Compound & Space group & Theory & Remark & Highest-frequency Γ mode without LO–TO splitting [cm-1] \\
\hline
Mg2Zn3S3Te2 & R3m & DFT-PBEsol & without LO-TO splitting & 357 \\
Mg3La3Au2In & P-62m & MACE-MPA-0 (machine-learned potential) & without LO-TO splitting & 228 \\
tetragonal CrW$_{2}$V$_{5}$ & I4/mmm & MACE-MPA-0 (machine-learned potential) & without LO-TO splitting & 305 \\
monoclinic SnPb$_{4}$STe$_{4}$ & Cm & PET-OMAD-S (machine-learned potential) & without LO-TO splitting & 183 \\
monoclinic SnPd$_{5}$ & C2/m & DFT-PBEsol & without LO-TO splitting & 215 \\
hexagonal In$_{3}$Rh$_{2}$La$_{3}$ & P-62m & DFT-PBEsol & without LO-TO splitting & 150 \\
hexagonal Ga$_{3}$Co$_{2}$RhZr$_{3}$ & P-62m & DFT-PBEsol & without LO-TO splitting & 251 \\
cubic SnZnBa$_{2}$ & Fm-3m & DFT-PBEsol & without LO-TO splitting & 98 \\